Task: estimate the r2SCAN meta-GGA result for Nb3Ir2PdZnIn2 [Amm2].
Answer: density 11.74 g cm⁻³, average distance from each atom to its closest neighbor 2.695 angstrom, a 2.958 angstrom, unit cell dimension b 13.18 angstrom, c-axis length 7.726 angstrom and mean Nb-site bond distance (CN = 13) 2.931 angstrom

Q: What does r2SCAN meta-GGA give for Zn2CuNiSe4 [I-42m]?
A: The density is 5.611 g cm⁻³, the average distance from each atom to its closest neighbor is 2.353 angstrom, the a is 5.439 angstrom, the c-axis length is 11.38 angstrom and the mean Ni-site bond distance (CN = 4) is 2.312 angstrom.

Task: estimate the HSE06+D3 result for C4H10F4SnS2 [P21/c].
Answer: density 2.323 g cm⁻³, average distance from each atom to its closest neighbor 1.363 angstrom, a 7.221 angstrom, unit cell dimension b 11.53 angstrom, c-axis length 12.21 angstrom and lattice angle β of the conventional cell 116.9 degrees

Q: What does r2SCAN meta-GGA give for AuRh7 [Fm-3m] (-2.4% uniaxial strain along [110])?
A: The density is 13.58 g cm⁻³, the average distance from each atom to its closest neighbor is 2.651 angstrom, the distance from rhodium to the closest atom in its first coordination shell is 2.651 angstrom, the first-shell Rh bond distance (max.) is 2.723 angstrom and the mean transverse normal strain is 0.681 %.

Q: What does r2SCAN meta-GGA give for LaAu3O4 [Pm-3n]?
A: The density is 11.20 g cm⁻³, the average distance from each atom to its closest neighbor is 2.245 angstrom, the a is 6.175 angstrom and the mean Au-site bond distance (CN = 4) is 2.183 angstrom.

Q: What does r2SCAN meta-GGA give for Zn6AgBa [P4/mmm]?
A: The density is 6.452 g cm⁻³, the average distance from each atom to its closest neighbor is 2.717 angstrom, the a is 4.507 angstrom, the c-axis length is 8.078 angstrom and the mean Zn-site bond distance (CN = 5) is 2.635 angstrom.

Q: What does r2SCAN meta-GGA give for Ga2Ru3Nb3 [R3m]?
A: The density is 9.815 g cm⁻³, the average distance from each atom to its closest neighbor is 2.664 angstrom, the a is 4.413 angstrom, the c-axis length is 21.71 angstrom and the mean radius of the first coordination shell around the niobium site is 2.792 angstrom.

Task: estimate the r2SCAN meta-GGA result for La4SiO8 [C2/m].
Answer: density 5.555 g cm⁻³, average distance from each atom to its closest neighbor 2.127 angstrom, a 14.82 angstrom, unit cell dimension b 3.560 angstrom, c-axis length 10.30 angstrom and lattice angle β of the conventional cell 128.5 degrees